Simulation summary

the gas-phase reaction Y(triaz)3 → Y(triaz)2 + triaz, triaz: 1,3-diisopropyltriazenido by ωB97M-V//PBE0-D3(BJ) (remark: not checked against measurements; the functionals disagree widely) -> bond-breaking enthalpy at 298 K 507.1 kJ/mol, Gibbs free energy change of the reaction at 298 K and 1 bar 430 kJ/mol, Gibbs free energy change of the reaction at 500 K and 1 bar 374 kJ/mol, Gibbs free energy change of the reaction at 700 K and 1 bar 317 kJ/mol
the gas-phase reaction GeF4(NH2Me) → GeF4 + MeNH2 by PBE0-D3(BJ) (remark: not checked against measurements) -> bond-breaking enthalpy at 298 K 85.9 kJ/mol, ΔS of reaction at T = 298 K and p = 1 bar 151 J/(mol K)
gas-phase reaction PH2(OH) → PH2 + OH by r2SCAN-D4//PBE0-D3(BJ) (remark: not checked against measurements) -> bond-breaking enthalpy at 298 K 353.0 kJ/mol
gas-phase reaction Zn(OiPr)2 → Zn(OiPr) + OiPr by CCSD(T)//PBE0-D3(BJ) (remark: not checked against measurements) -> bond-breaking enthalpy at 298 K 378.0 kJ/mol
the gas-phase reaction NbF5(NH3) → NbF5 + NH3 by r2SCAN-D4//PBE0-D3(BJ) (remark: not checked against measurements) -> bond-breaking enthalpy at 298 K 113.7 kJ/mol
gas-phase reaction B(SiH3)Cl2 → BCl2 + SiH3 by CCSD(T)//PBE0-D3(BJ) (remark: not checked against measurements) -> bond-breaking enthalpy at 298 K 355.9 kJ/mol
gas-phase reaction Pt(CO)3(py) → Pt(CO)2(py) + CO, py: pyridine by PBE0-D3(BJ) (remark: not checked against measurements) -> bond-breaking enthalpy at 298 K 72.3 kJ/mol, ΔS of reaction at T = 298 K and p = 1 bar 143 J/(mol K)
gas-phase reaction Fe(CO)4(thf) → Fe(CO)4 + THF, thf: tetrahydrofuran by ωB97M-V//PBE0-D3(BJ) (remark: this method missed its lab check; unsure, as CCSD(T) disagrees; a ground state's spin is unsure) -> bond-breaking enthalpy at 298 K 65.5 kJ/mol, Gibbs free energy change of the reaction at 298 K and 1 bar 9 kJ/mol, Gibbs free energy change of the reaction at 500 K and 1 bar -30 kJ/mol, Gibbs free energy change of the reaction at 700 K and 1 bar -70 kJ/mol
gas-phase reaction Rh(iPr-amd)(C2H4)2 → Rh(iPr-amd)(C2H4) + C2H4, iPr-amd: N,N'-diisopropylacetamidinato by ωB97M-V//PBE0-D3(BJ) (remark: not checked against measurements) -> bond-breaking enthalpy at 298 K 139.1 kJ/mol, Gibbs free energy change of the reaction at 298 K and 1 bar 84 kJ/mol, Gibbs free energy change of the reaction at 500 K and 1 bar 47 kJ/mol, Gibbs free energy change of the reaction at 700 K and 1 bar 11 kJ/mol
gas-phase reaction AsCl2(NCO) → AsCl2 + NCO by ωB97M-V//PBE0-D3(BJ) (remark: not checked against measurements) -> bond-breaking enthalpy at 298 K 311.5 kJ/mol, Gibbs free energy change of the reaction at 298 K and 1 bar 264 kJ/mol, Gibbs free energy change of the reaction at 500 K and 1 bar 230 kJ/mol, Gibbs free energy change of the reaction at 700 K and 1 bar 196 kJ/mol
the gas-phase reaction BMe2(CF3) → BMe(CF3) + Me by ωB97M-V//PBE0-D3(BJ) (remark: not checked against measurements) -> bond-breaking enthalpy at 298 K 461.0 kJ/mol, Gibbs free energy change of the reaction at 298 K and 1 bar 413 kJ/mol, Gibbs free energy change of the reaction at 500 K and 1 bar 379 kJ/mol, Gibbs free energy change of the reaction at 700 K and 1 bar 345 kJ/mol
gas-phase reaction VO(OiPr)3 → V(OiPr)3 + O by PBE0-D3(BJ) (remark: not checked against measurements; the functionals disagree widely) -> bond-breaking enthalpy at 298 K 576.7 kJ/mol, ΔS of reaction at T = 298 K and p = 1 bar 196 J/(mol K)
gas-phase reaction IrCp(CO)(py) → IrCp(CO) + pyridine, py: pyridine by ωB97M-V//PBE0-D3(BJ) (remark: not checked against measurements; a ground state's spin is unsure) -> bond-breaking enthalpy at 298 K 167.3 kJ/mol, Gibbs free energy change of the reaction at 298 K and 1 bar 112 kJ/mol, Gibbs free energy change of the reaction at 500 K and 1 bar 73 kJ/mol, Gibbs free energy change of the reaction at 700 K and 1 bar 34 kJ/mol
gas-phase reaction Fe(CO)4(PF3) → Fe(CO)4 + PF3 by CCSD(T)//PBE0-D3(BJ) (remark: a ground state's spin is unsure; a large T1 diagnostic) -> bond-breaking enthalpy at 298 K 192.2 kJ/mol
gas-phase reaction TiEt(NMe2)3 → TiEt(NMe2)2 + NMe2 by ωB97M-V//PBE0-D3(BJ) (remark: not checked against measurements; unsure, as CCSD(T) disagrees) -> bond-breaking enthalpy at 298 K 330.9 kJ/mol, Gibbs free energy change of the reaction at 298 K and 1 bar 270 kJ/mol, Gibbs free energy change of the reaction at 500 K and 1 bar 229 kJ/mol, Gibbs free energy change of the reaction at 700 K and 1 bar 188 kJ/mol
gas-phase reaction YPh3 → YPh2 + Ph by PBE0-D3(BJ) (remark: not checked against measurements) -> bond-breaking enthalpy at 298 K 321.2 kJ/mol, ΔS of reaction at T = 298 K and p = 1 bar 178 J/(mol K)